Simulation summary

When RhPb2 in Cmce is calculated with r²SCAN, the crystal density is 12.36 g/cc, the ΔE vs. competing phases is 4 meV atom⁻¹, the cohesive energy (E$_{coh}$) is 3.81 eV/atom and the density of states at the Fermi level is 0.44 per eV per atom.
When Na$_3$Ca$_3$GaP$_4$ in P6$_3$mc, no. 186 is calculated with r²SCAN, the E$_{form}$ is -1.0 eV/atom.